{"compound": "a free-standing (111) film of 3 cation layers cut from polar orthorhombic (Pca21) HfO2", "system": "polar axis c, with 4 × (O replaced by 2 F) on each face per 45 Å² cell", "method": "LDA on r2SCAN+rVV10 geometries", "remark": "not checked against measurements; it may have no barrier to the lower form; only metastable", "vacuum level at the polarization's positive face minus that at its negative face [eV]": -0.58}
{"compound": "bare Pt(111)", "system": "ordered monolayer of the carboxylic acid C8H8O2 (R-COOH → RCOO* + ½ H2, R = benzyl), 3.75 molecules per nm², 1 per cell", "method": "rev-vdW-DF2", "mean number of bonds to the surface [per molecule]": 2, "mean bond length from the molecule's O to the surface's Pt [Å]": 2.12}
{"compound": "Si2N2O (disilicon dinitride oxide)", "space_group": "No. 36", "system": "Cr interstitial defect, lowest-energy structure on the migration pathway", "method": "PBEsol", "remark": "not checked against measurements", "relaxation volume (charge +1, Fermi level at the valence band top) [Å³]": -5.2, "relaxation volume (charge +1, Fermi level at the conduction band bottom) [Å³]": 5.2}
{"compound": "CHC on C-precovered Rh(111) (4.0 C/nm²)", "system": "slab cell with a surface area of 1.01 nm²", "method": "rev-vdW-DF2", "net Bader charge on the adsorbate [e]": -0.38, "work function change on adsorption [eV]": -0.29, "highest harmonic wavenumber of the adsorbate [cm-1]": 3158}
{"compound": "Q³ α-cristobalite SiO2(101) surface (4.9 SiOH nm⁻²)", "system": "band of the torsion of OH bonded to Si (mixed with the C-O stretch of O bonded to Al and C; Al-O stretch of O bonded to Al and C; the higher in wavenumber of 2 such; one mode per cell) at the reacting site after the step O-SiMe3* + AlMe2(OiPr) → O-AlMe(OiPr)* + SiMe4 (earlier: SiMe3(NMe2) binds at O-H and loses NMe2 as HNMe2), 1.6 nm² per periodic cell", "method": "r2SCAN+rVV10", "remark": "such values missed their lab check in r2SCAN+rVV10; the product may have lower forms", "harmonic wavenumber [cm-1]": 1044}
{"compound": "reaction of TaBr3F2 with HF to form TaBr2F3 and HBr in the gas phase", "method": "transition-state theory with Eckart tunneling on PW6B95-D3(BJ)//ωB97X-D3(BJ)", "remark": "the same calculation in ωB97M-V missed its lab check on rates", "log10 of the rate constant in cm³ molecule⁻¹ s⁻¹ (100 °C, high-pressure limit)": -13.2, "log10 of the rate constant in cm³ molecule⁻¹ s⁻¹ (200 °C, high-pressure limit)": -13.1, "log10 of the rate constant in cm³ molecule⁻¹ s⁻¹ (300 °C, high-pressure limit)": -13.0, "log10 of the rate constant in cm³ molecule⁻¹ s⁻¹ (400 °C, high-pressure limit)": -13.0}
{"compound": "monoclinic ZrO2(-111) hydroxylated to 4.5 bridged OH groups/nm²", "system": "Cl atom (bonded to B; accepting an H bond from O) of intact adsorbed BCl3, surface coverage 0.75 nm⁻²", "method": "r2SCAN ΔSCF on r2SCAN+rVV10 geometries", "remark": "its lab check passed, but had no case like this; a bond of the surface opens", "core-level Cl 2p3/2 binding energy (from the vacuum level of the adsorbate-free surface, calibrated to one measured line) [eV]": 204.34}
{"compound": "the gas-phase ligand exchange Hf(N(CH3)2)4 + AlCl3 → Hf(N(CH3)2)3Cl + Al(N(CH3)2)Cl2", "method": "collision theory for hard spheres 5 Å across", "remark": "not checked against measurements; no saddle was found, and the real rate may be far lower; the pair may be trapped as a complex", "log10 of an upper bound on the rate constant in cm³ molecule⁻¹ s⁻¹ (100 °C, high-pressure limit)": -9.6, "log10 of an upper bound on the rate constant in cm³ molecule⁻¹ s⁻¹ (200 °C, high-pressure limit)": -9.6, "log10 of an upper bound on the rate constant in cm³ molecule⁻¹ s⁻¹ (300 °C, high-pressure limit)": -9.6, "log10 of an upper bound on the rate constant in cm³ molecule⁻¹ s⁻¹ (400 °C, high-pressure limit)": -9.5}
{"compound": "a-InZnO (In:Zn = 2:1)", "system": "O atom (bonded to 2 In and 2 Zn; 3.34 Å from the defect) at interstitial H (charge -1; as H on metal; nearest metals In at 2.0 Å, In at 2.1 Å, In at 2.8 Å, In at 3.0 Å and Zn at 3.0 Å)", "method": "HSE06 on r2SCAN geometries", "remark": "such values missed their lab check; a learned potential made the glass; usually not the lowest form at this charge; includes a lasting rearrangement of the glass", "quadrupole coupling C_Q of ¹⁷O [MHz]": 1.83}
{"compound": "amorphous In-Ga oxide (In:Ga = 2:1)", "system": "In atom (bonded to 6 O; 3.62 Å from the defect) at an O vacancy holding one H (charge +1; as H on metal; the missing O was bonded to 4 In; nearest metals In at 2.2 Å, In at 2.2 Å, In at 2.4 Å, In at 2.6 Å and In at 3.6 Å)", "method": "HSE06 on r2SCAN geometries", "remark": "such values missed their lab check, which had only other elements; a learned potential made the glass", "quadrupole coupling C_Q of ¹¹⁵In [MHz]": -168}
{"compound": "the reaction C2H2* → 2 CH* on Si/Ti-terminated C54-TiSi2(131) (axes a < b < c)", "method": "optB88-vdW//rev-vdW-DF2", "remark": "not checked against measurements", "reaction energy (each species adsorbed separately) [eV]": -0.15}
{"compound": "corundum (aluminum(III) oxide)", "system": "Ir interstitial defect, charge +3, atom: Al with 6 O at 1.85 to 1.94 Å, 1 Ir at 2.26 Å and 1 Al at 2.29 Å, part of the defect", "method": "PBEsol ΔSCF on r2SCAN geometries", "remark": "such values missed their lab check, which had only other elements; metastable, as the same atoms form a lower defect", "core-level Al 2p binding-energy shift (relative to the perfect crystal) [eV]": 1.46}
{"compound": "amorphous mixed oxide of indium, gallium and zinc in the atomic proportions 1:3:6", "system": "O atom (neighbours Ga at 1.88 Å (which has 4 O), Zn at 2.06 Å (4 O), Zn at 2.09 Å (4 O), In at 2.17 Å (5 O); 2.38 Å from the defect) at an O vacancy (charge +2; the missing O was bonded to 1 Ga and 3 Zn; nearest metals Zn at 2.2 Å, Ga at 2.3 Å, Zn at 2.5 Å, Zn at 2.6 Å and Ga at 3.1 Å), spectral broadening 1 eV, measured ZnO peak used as the energy calibration standard", "method": "LAK with a full core hole on r2SCAN geometries", "remark": "not checked against measurements; a learned potential made the glass; includes a lasting rearrangement of the glass", "peak cross-section of the O K-edge absorption (1st of 4 peaks) [Mb]": 1.30, "peak cross-section of the O K-edge absorption (2nd of 4 peaks) [Mb]": 0.77, "peak cross-section of the O K-edge absorption (3rd of 4 peaks) [Mb]": 0.44, "peak cross-section of the O K-edge absorption (4th of 4 peaks) [Mb]": 0.45}
{"compound": "wurtzite gallium mononitride", "space_group": "No. 186", "system": "Al–Mn defect pair (Al_Ga–Mn_Ga), charge 0, spin 2, about Cs symmetry, nucleus: Ga with 4 N at 1.94 to 1.95 Å, 3.2 Å from the atom with the most spin, mean of 2 alike", "method": "PBEsol on HSE06 geometries", "net spin on the atom (in its Voronoi cell) [electrons]": 0.014}
{"compound": "HCOOH adsorbed on the Mo(110) surface precovered with 10.7 × 10^14 CO/cm²", "system": "slab cell with a surface area of 1.12 nm²", "method": "rev-vdW-DF2", "shortest bond from adsorbate O to surface Mo [Å]": 2.26, "O-C bond length within the adsorbate [Å]": 1.28, "C-H bond length within the adsorbate [Å]": 1.09, "O-H bond length within the adsorbate [Å]": 1.01}
{"compound": "CH3CHCH(a) → CH2CHCH(a) + H(a) on the Al-terminated (100) face of NiAl", "method": "harmonic transition-state theory on r2SCAN+rVV10//rev-vdW-DF2", "remark": "the same calculation in rev-vdW-DF2 missed its lab check on barriers", "log10 of the forward rate constant in s⁻¹ (200 °C)": 3.5, "log10 of the forward rate constant in s⁻¹ (300 °C)": 5.1, "log10 of the forward rate constant in s⁻¹ (400 °C)": 6.3, "log10 of the backward rate constant in s⁻¹ (300 °C, per site at unit coverages)": 0.8}
{"compound": "germanium-I", "system": "N–Si defect pair (N_Ge–Si_Ge), ground-state structure at each charge state q", "method": "DD-r2SCAN", "lowest principal value of the elastic dipole (positive if it expands the crystal) (charge -1, Fermi level at the valence band top) [eV]": -17.6, "middle principal value of the elastic dipole (positive if it expands the crystal) (charge -1, Fermi level at the valence band top) [eV]": -17.2, "highest principal value of the elastic dipole (positive if it expands the crystal) (charge -1, Fermi level at the valence band top) [eV]": 2.6}
{"compound": "a-GaZnO (Ga:Zn = 1:2)", "system": "O atom (bonded to 3 Zn; 3.14 Å from the defect) at an O vacancy holding one H (charge +1; as H on metal; the missing O was bonded to 1 Ga and 3 Zn; nearest metals Zn at 1.8 Å, Zn at 1.9 Å, Zn at 2.8 Å, Ga at 3.0 Å and Zn at 3.2 Å)", "method": "LAK on r2SCAN geometries", "remark": "such values missed their lab check; a learned potential made the glass; includes a lasting rearrangement of the glass; the sign means little, as η is near 1", "quadrupole coupling C_Q of ¹⁷O [MHz]": -3.77}
{"compound": "zinc-blende GaSb", "space_group": "F-43m", "system": "vacancy of Ga next to a vacancy of Sb, charge 0, atom: Sb with 3 Ga at 2.63 to 2.65 Å, 2.3 Å from the defect", "method": "r2SCAN ΔSCF", "remark": "such values missed their lab check, which had only other elements; one k-point can split like atoms by about 0.3 eV", "core-level Sb 3d binding-energy shift (relative to the perfect crystal) [eV]": -0.61, "initial-state part of the Sb 3d shift (relative to the perfect crystal) [eV]": -0.60, "final-state (screening) part of the Sb 3d shift (relative to the perfect crystal) [eV]": -0.01}
{"compound": "the gas-phase ligand exchange B(CH2CH3)(CH3)2 + Zn(C2H5)2 → B(CH2CH3)2(CH3) + Zn(C2H5)(CH3)", "method": "ωB97X-D3(BJ)", "transition-state entropy at 298 K and 1 bar (relative to the separated reactants, singlet path, step 1 of 2) [J/(mol K)]": -211.4, "zero-point contribution to the transition-state enthalpy (relative to the separated reactants, singlet path, step 1 of 2) [kJ/mol]": 9.3}
{"compound": "the aqueous oxidation of the Si-H bond of Si(SiH3)2F-H (a cluster model of silicon) by peracetic acid with HF", "system": "3 further explicit waters, etchant at 1 mol/L, its parts already together, multistep oxidation", "method": "LC-ωPBE-D3(BJ)/SMD//B3LYP-D4", "remark": "this method missed its lab check; in ωB97M-V/SMD it lies below a neighboring minimum, so is no barrier from that side", "Gibbs energy of the first transition state relative to the separated reactants (Si-O forms and H transfer, 25 °C) [kJ/mol]": 29.9}
{"compound": "hexagonal lanthanum sesquioxide", "system": "vacancy–H defect pair (v_O–H_i), charge -3, spin 1, on the O site with 4 La at a mean 2.39 Å, about C3v symmetry, nucleus: O with 4 La at 2.30 to 2.50 Å, 2.5 Å from the atom with the most spin, mean of 3 alike", "method": "HSE06", "remark": "not fully relaxed", "principal ¹⁷O hyperfine value (smallest in size) [MHz]": 1.02, "principal ¹⁷O hyperfine value (middle in size) [MHz]": -1.54, "principal ¹⁷O hyperfine value (largest in size) [MHz]": -4.60, "core-polarization part of the isotropic ¹⁷O hyperfine coupling [MHz]": 1.91}
{"compound": "AbA/CaC/BcB/CaC/AbA stacking of 5-layer MoSe2", "system": "atomic planes listed from the bottom, A/B/C for anions and a/b/c for cations", "method": "HSE06-D3(BJ) on r2SCAN+rVV10 geometries", "remark": "not checked against measurements", "electrostatic potential step (vacuum above minus below) [mV]": 0.0, "out-of-plane 2D polarization (positive upward) [pC/m]": 0.000}
{"compound": "amorphous mixed oxide of indium, gallium and zinc in the atomic proportions 1:3:2", "system": "Ga atom (neighbours O at 1.86, 1.87 and 1.89 Å; H at 1.53 Å; nearest metal Zn at 2.86 Å; 1.53 Å from the defect) at an O vacancy holding one H (charge -1; as H on metal; the missing O was bonded to 2 Ga and 1 Zn; nearest metals Ga at 1.6 Å, Zn at 1.7 Å, Ga at 1.9 Å, Ga at 2.9 Å and Zn at 3.4 Å)", "method": "r2SCAN", "remark": "such values missed their lab check; a learned potential made the glass; it may ionize in a larger cell; metals trap two of the electrons, and in HSE06 such forms are almost never as stable as charge +1", "quadrupole coupling C_Q of ⁷¹Ga [MHz]": -31.9, "field-gradient asymmetry η": 0.52}